DFT results

low-density a-InGaZnO4 (ρ = 5.24 g/cm³), Ga atom (bonded to 5 O at 1.86 to 2.09 Å), sample 3, generated by quenching, no defect introduced by r2SCAN (remark: such values missed their lab check; a learned potential made the glass) => NQCC C_Q for Ga-71 -10.2 MHz, EFG asymmetry parameter η 0.83
bare Mo(110) slab, reaction MoCl5 → MoCl4* + Cl* at a full inhibitor layer of HCOOH (bound by HCOOH → CHO2* + ½ H2; 7.2 per nm²), A = 1.54 nm², P = 10 Pa by transition-state theory on optB88-vdW//r2SCAN+rVV10 (remark: not checked against measurements; each molecule is taken to wait as the bound ion; the adsorbed precursor is ionized, so this holds only at about one per cell; the inhibitors move aside, over an unknown barrier; the product can fall back, so it assumes a further step that takes 1 s; with estimated vibrations) => base-10 logarithm of the per-site net rate in s⁻¹ at 250 °C, assuming no competing reactions -22.6, base-10 logarithm of the per-site net rate in s⁻¹ at 400 °C, assuming no competing reactions -19.6, base-10 logarithm of the per-site net rate in s⁻¹ at 550 °C, assuming no competing reactions -18.6
vitreous Si3N4, one Ar atom, bottleneck in one glass model, ring made of 5 Si and 5 N atoms, centred 2.03 Å from the nearest unperturbed host atom, closest guest–host contact Ar–Si at 2.40 Å, transition-state structure by r2SCAN+rVV10 (remark: a learned potential made the glass; bonds of the glass change) => highest harmonic frequency of the guest (host atoms fixed) 360 cm⁻¹, harmonic wavenumber ν̃ of the 2nd highest guest mode in a rigid glass matrix 310 cm⁻¹
amorphous SiO2 with 4.1 Si-CH3 per nm², C atom (in C6H10; bonded to 2 C, and to C of the surface) of reacted 3-hexyne (turned into C7H13 (with CH3 from the slab, on Si)), coverage 0.69 per nm² by PBEsol ΔSCF on r2SCAN+rVV10 geometries (remark: its lab check passed, but had no case like this; one small patch, and a learned potential made the glass; other products may be lower) => C 1s XPS peak position on a binding-energy scale zeroed at the adsorbate-free surface's vacuum level and calibrated with one measured line 289.55 eV
diamond cubic Si, interstitial H atom adjacent to an interstitial Fe atom (H(i)–Fe(i)), net magnetization 2 μB (q = +1), 3 μB (q = 0), metastable geometry for q = 0 by HSE06 (remark: such energies were too low in their lab check) => vertical excitation energy from the defect level to the CBM, initial charge state 0 0.95 eV, vertical transition energy for radiative hole capture, initial charge state 0 0.19 eV
TDMAHf/Ru(0001) adsorption system (bare surface), non-dissociative adsorption, θ = 0.99 nm⁻² by r2SCAN+rVV10 (remark: this method missed its lab check) => adsorption energy (negative if bound) -4.00 eV
AlMe2Cl adsorbed on hydroxylated monoclinic HfO2(-111), with 2.3 terminal OH, 2.3 bridging OH and 2.3 H2O per nm², non-dissociative adsorption, θ = 0.76 nm⁻² by r2SCAN+rVV10 (remark: a bond of the surface opens) => shortest bond length between an Cl atom of the adsorbate and an Hf atom of the surface 2.77 Å, shortest bond length between an Al atom of the adsorbate and an O atom of the surface 1.84 Å, largest change in d(Al–Cl) from the free to the adsorbed molecule 0.172 Å, largest change in d(Al–C) from the free to the adsorbed molecule 0.027 Å
bare W(110) slab, reaction [C5H4N]* + Hf(NMe2)4 → NMe2* + [C5H4N]Hf(NMe2)3* (Hf(NMe2)4 = tetrakis(dimethylamido)hafnium) at a full inhibitor layer of pyridine (bound by pyridine → C5H4N* + ½ H2; 4.7 per nm²), less one molecule per cell,, slab cell with a surface area of 1.48 nm² by r2SCAN+rVV10 (remark: not checked against measurements) => ΔEr for forming the adsorbed products from the non-interacting reactants -0.84 eV
amorphous In-Ga-Zn-O (In:Ga:Zn = 1:2:1), O atom (neighbours Ga at 1.83 Å (which has 4 O), Ga at 1.89 Å (4 O), Zn at 1.92 Å (4 O); 2.41 Å from the defect) at an O vacancy (charge 0; the missing O was bonded to 3 Ga; nearest metals Ga at 1.5 Å, Ga at 1.7 Å, Ga at 2.6 Å, Ga at 3.4 Å and Zn at 3.4 Å), 1 eV broadening, energies calibrated against the measured ZnO peak by r2SCAN with half a core hole (remark: such values missed their lab check; a learned potential made the glass) => rising-edge energy at 0.25 Mb in the O K-edge absorption spectrum 532.95 eV, absorption-weighted mean photon energy ⟨E⟩ at the O K edge from 528 to 548 eV 539.26 eV, energy position of peak 1 of 3 in the O K-edge X-ray absorption near-edge structure 536.2 eV, position of the 2nd of 3 oxygen K-edge absorption peaks 540.1 eV, O K-edge XANES peak position (peak 3 of 3) 546.9 eV
bare TiN(100), TiCl4 adsorbed on a full inhibitor layer of bis(dimethylamino)dimethylsilane (bound by SiMe2(NMe2)2 → SiC4H12N* + C2H6N*; 1.1 per nm²), 1.78 nm² cell, gas at 10 Pa by transition-state theory on rev-vdW-DF2//r2SCAN+rVV10 (remark: not checked against measurements; with estimated vibrations) => log10(θ) at adsorption-desorption equilibrium for the intact molecule, 250 °C, reactions ignored 0.0